First-principles data

| crystal | system | functional | remark | mean carbon-titanium bond length to the surface [Å] | Bader charge of the largest adsorbed moiety of a molecule, averaged over the molecules [e] | dipole moment change per cell with respect to the uninhibited surface (positive end outward = positive) [e Å] |
|---|---|---|---|---|---|---|
| bare TiN(100) surface | inhibitor layer of 1,3-diisopropylimidazol-2-ylidene (bound by IiPr → C9H15N2* + ½ H2), inhibitor coverage 0.6 nm⁻² (molecules), 1.78 nm² cell | r2SCAN+rVV10 | its electronic state is in doubt | 2.28 | -0.61 | 0.31 |